optB88-vdW//rev-vdW-DF2 gives the reaction O2* → 2 O* on Ir(111) precovered with 3.1 acac per nm² (1.61 nm² cell, acac: acetylacetonate) (remark: the same calculation in rev-vdW-DF2 missed its lab check on clean surfaces' barriers; the layer rearranges into a lower form than its reference; the layer has a lower arrangement that the search missed; counts from the reactant's rearranged layer; the search may have missed a lower arrangement of the layer) a reverse barrier height, E_b,rev, from products at infinite separation on the surface of 2.26 eV.
r2SCAN+rVV10//rev-vdW-DF2 gives WO2* → WO* + O* on Si-terminated tetragonal WSi2(112) with 16.9 preadsorbed Si atoms/nm² (1.24 nm² cell) (remark: the same calculation in rev-vdW-DF2 missed its lab check on clean surfaces' barriers; the surface itself rearranges; the layer rearranges into a lower form than its reference; the layer has a lower arrangement that the search missed) a reverse barrier height, E_b,rev, from products at infinite separation on the surface of 1.18 eV.
r2SCAN predicts that a Si vacancy with N in place of C beside it near the interface of SiO2 on the polar faces of 4H-SiC (3.2 Å into the 4H-SiC from interface 1, the Si face, (0001), of 4H-SiC against SiO2) (remark: one site in one model; a metastable level in HSE06; the defect moves or rebonds away from this site; includes a wider rearrangement of the stack; its rebonding leaves an atom further out short of a bond; the same calculation in HSE06 missed its lab check) has a Fermi level above the 4H-SiC VBM at which charge states +3 and +2 have equal formation energy of 0.14 eV and a Fermi level above the 4H-SiC VBM at which charge states +2 and +1 have equal formation energy of 0.26 eV.
r2SCAN gives (11-22) cleavage of AlN [P63mc] (wurtzite structure, a corrugated cut whose sides interlock by 0.31 Å, with Al outermost on one side and N on the other) (remark: this cut was chosen for its relaxed work, and a flat one may break fewer bonds) a tensile stress across the cleavage plane when rigidly opened by 1.05 Å of 50.6 GPa, a tensile stress across the cleavage plane when rigidly opened by 1.4 Å of 36.8 GPa, a tensile stress across the cleavage plane when rigidly opened by 1.9 Å of 19.3 GPa, a tensile stress across the cleavage plane when rigidly opened by 2.6 Å of 3.77 GPa and a tensile stress across the cleavage plane when rigidly opened by 3.6 Å of 0.93 GPa.
LAK with a full core hole on r2SCAN geometries predicts that an O atom (neighbours Ga at 1.91 Å (which has 4 O), Zn at 1.96 Å (4 O), Zn at 2.11 Å (4 O), In at 2.20 Å (5 O); 2.18 Å from the defect) at an O vacancy (charge +2; the missing O was bonded to 3 Ga and 1 Zn; nearest metals Ga at 2.1 Å, Ga at 2.3 Å, Ga at 2.3 Å, Zn at 2.4 Å and Ga at 3.0 Å) in amorphous In-Ga-Zn oxide (In:Ga:Zn = 1:3:2) (1 eV broadening, energy scale calibrated to ZnO's measured peak) (remark: such values missed their lab check; a learned potential made the glass) has an O K-edge absorption threshold (taken at a cross-section of 0.25 Mb) of 532.01 eV, an O K-edge XAS centroid (528–548 eV) of 538.57 eV, an oxygen K-edge absorption peak energy (1st of 3 peaks) of 534.2 eV, an energy of the 2nd of 3 peaks in the O K-edge XANES of 536.9 eV and an oxygen K-edge NEXAFS peak position (3rd peak out of 3) of 544.0 eV.
HSE06 predicts that a Ge atom (bonded to 1 F at 1.73 Å, 2 O at 1.75 Å and 1 Ge at 2.43 Å; bonded to the added F; 0.9 Å into the amorphous GeO2 from the interface) at a Ge dangling bond (backed by two O and one Ge) with added F (charge 0; 1.7 Å into the amorphous GeO2 from the interface) in a stack of (001)Ge/GeO2 structure (model no. 2) (remark: one small model of the interface) has a ground-state Ge partial charge from intrinsic atomic orbitals of 1.31 e.
harmonic transition-state theory on optB88-vdW//rev-vdW-DF2 predicts that the dissociation of adsorbed SiI3CH3 to adsorbed CH3 and SiI3 on Si-terminated HfSi(210) (lattice constants b < c < a) (remark: the same calculation in rev-vdW-DF2 missed its lab check on barriers; it probably has a faster way to split; only an estimate, as no saddle converged) has a log10 of the probability of reaction per surface impingement from the gas at 300 °C of 0.0.
PBEsol gives Cu randomly substituted for Ta in Ta2N [P-3m1] (12.1 per 100 lattice sites, or 18% of the Ta sites) a d_min(Cu–Cu) of 2.41 Å, a shortest Cu–N distance of 2.07 Å, a shortest Cu–Ta distance of 2.57 Å, a d_min(N–N) of 2.86 Å, a shortest N–Ta distance of 1.94 Å and a d_min(Ta–Ta) of 2.85 Å.
DD-r2SCAN predicts that Mg replacing Hf adjacent to Y replacing Hf in m-HfO2 (in its lowest form at each charge) (remark: not checked against measurements) has a V_rel (q = 0) of 7.6 Å^3.
dielectric-dependent range-separated hybrid r2SCAN gives Sn_S in a penta-PdS2 single layer without substrate (remark: a charge is only barely stable; such values missed their lab check) a donor level (+1/0) above E_v of 0.13 eV, a donor level (+1/0) below E_c of 2.63 eV and a (+1/0) transition level referenced to vacuum of -6.40 eV.
r2SCAN ΔSCF predicts that Cd replacing In adjacent to O replacing P in cubic InP [F-43m] (charge 0, atom: Cd with 3 P at 2.54 Å and 1 O at 2.69 Å, part of the defect) (remark: such values missed their lab check, which had only other elements; HSE06 may give another structure; one k-point can split like atoms by about 0.3 eV) has a Cd 3d core-level binding energy shift relative to substitutional Cd on the In site in charge state -1 of 0.74 eV, an initial-state component of the Cd 3d XPS chemical shift, referenced to cadmium substituting for indium in the -1 charge state of 0.56 eV and a core-hole screening contribution to the Cd 3d binding-energy shift with respect to substitutional Cd_In with charge -1 of 0.18 eV.
ωB97X-D3(BJ) gives the reactant complex of the gas-phase protolysis MoH(CH3O)Cp2 + CH3OH → Mo(CH3O)2Cp2 + H2 (singlet) a Mo–H distance (bond broken in the reaction) of 1.66 Å, a bond order (Mayer) of the Mo–H bond broken on going from reactants to products of 0.82, a H–O distance (bond broken in the reaction) of 0.99 Å, a bond order (Mayer) of the H–O bond broken on going from reactants to products of 0.92, a separation of the molybdenum and oxygen atoms between which the reaction forms a bond of 3.87 Å and a Mayer bond order of the Mo–O bond formed in the reaction of 0.00.
RPBE//rev-vdW-DF2 gives CH3OH* → CH2OH* + H* on Rh(111) at an hfac precoverage of 1.3 nm⁻² (1.57 nm² cell, hfac: hexafluoroacetylacetonate) a forward barrier E_a,fwd, referenced to the adsorbed reactant of 0.96 eV and a reverse barrier height, E_b,rev, from products at infinite separation on the surface of 0.71 eV.
r2SCAN+rVV10//rev-vdW-DF2 gives the dissociation of adsorbed CHOH into adsorbed HCO and H on the Hf/N-terminated HfN(100) surface (remark: not checked against measurements) a ΔE_rxn (species adsorbed separately) of -1.54 eV.
PBEsol on HSE06 geometries gives Be replacing Ga adjacent to O replacing As in ZB GaAs (charge -1, spin 1/2, about Cs symmetry, nucleus: Ga with 4 As at 2.45 to 2.46 Å, 4.05 Å from the atom with the most spin, mean of 2 alike) (remark: this charge is never the stable one; the isotropic part lacks core polarization) a ⁶⁹Ga isotropic hyperfine coupling of 133 MHz and a b(⁶⁹Ga) (axial hf term, A∥ = a + 2b) of 4.55 MHz.
DD-PBE0 on HSE06 geometries gives Zn replacing Y in cubic Y2O3 (charge -2, spin 1/2, on the Y site with 6 O at a mean 2.28 Å, about C1 symmetry, nucleus: Y with 6 O at 2.25 to 2.35 Å, 3.17 Å from the atom with the most spin) (remark: this charge is never the stable one) a Voronoi atomic spin population ρ of 0.080 electrons.
HISS gives Rh replacing Hf in ordered Hf0.5Zr0.5O2 [Pc] (net spin 1 μB at charge 0 and 0 μB at charge -1) (remark: such values missed their lab check) a PL band width W(0 K) for electron capture by the 0 state of 0.56 eV.
PBE0-D3(BJ)/SMD//B3LYP-D4 with 12 explicit outer waters gives the aqueous equilibrium [Co(C2H6O7P2)(H2O)4]⁺ ⇌ [Co(C2H5O7P2)(H2O)3] + H2O + H⁺ (ligand, in any protonation state: 1-hydroxyethane-1,1-diphosphonate) (remark: the same calculation in ωB97M-V/SMD missed its lab check; the method's mean absolute error on like measurements is 2.2 log units; a ligand is largely a radical, so the oxidation state is only formal) a pK_a at 25 °C of -5.1.
r2SCAN gives an In atom (bonded to 5 O; 2.85 Å from the defect) at interstitial H (charge -1; as a hydroxyl; nearest metals Zn at 2.3 Å, Zn at 2.7 Å, Zn at 2.7 Å, Ga at 2.8 Å and In at 2.8 Å) in amorphous multicomponent oxide with In, Ga and Zn cations in a mole ratio of 1:1:4 (remark: such values missed their lab check, which had only other elements; a learned potential made the glass; metals trap two of the electrons, and in HSE06 such forms are almost never as stable as charge +1; includes a lasting rearrangement of the glass) a QCC C_Q for In-115 of -207 MHz and an EFG asymmetry parameter η of 0.71.
r2SCAN+rVV10//rev-vdW-DF2 predicts that SiCl4 adsorbed on Si-terminated Mo3Si(110) precovered with 17.7 Mo per nm² (1.35 nm² cell) (remark: the same calculation in rev-vdW-DF2 missed its lab check on clean surfaces; an adsorbed state may be short-lived; it may split as it lands; it binds differently on the clean surface) has a ΔE_ads relative to the clean surface (positive = weaker adsorption) of -0.42 eV.
HSE06 on r2SCAN+rVV10 geometries predicts that GaN with dual cation substitution by Ca (16.7%) and Hf (16.7%) in the layered-hexagonal (h-BN-type) phase, layers held planar (clamped to the wurtzite phase's (0001) plane at 0% biaxial strain, one quasi-random Ga32Ca8Hf8N48 cell) (remark: not checked against measurements) has an E_VBM − E_VBM(wurtzite film), aligned at the anions of 0.01 eV and a conduction band minimum relative to that of the wurtzite film, aligned at the anions of 0.26 eV.
HSE06 gives Sb replacing Si in sinoite (Si2N2O) (net spin 1 μB at charge -2 and 0 μB at charge -3, in a metastable form at charge -3) (remark: one charge is never the lowest (negative U); the same atoms are lower as another defect; such values missed their lab check) a spectral width of the emission at T = 0 K (h⁺ capture, initial q = -3) of 0.57 eV.
r2SCAN+rVV10 predicts that gallium-doped ZrO2, antipolar orthorhombic phase (Pbca), 12.5% of cation sites doped, 3.12% of oxygen sites vacant as compensation (clamped to the polar phase's (001) plane at 0% biaxial strain, in its own lowest orientation, one quasi-random Zr28Ga4O62 cell) (remark: not checked against measurements; the polar phase is strongly distorted) has an energy referenced to the polar Pca21 film of 30.4 meV per formula unit.
optB88-vdW on rev-vdW-DF2 geometries predicts that an ordered monolayer of the thiol C8H18S (R-SH → RS* + H*, R = octyl, H* on a surface anion) on bare RuO2(110) (3.4 molecules per nm², 2 per cell) (remark: not checked against measurements; r2SCAN+rVV10's magnetism here may be an artefact; without spin, though the layer may be magnetic) has a monolayer formation energy per molecule from the uncoated substrate and the vapor (negative values favorable) of -2.95 eV.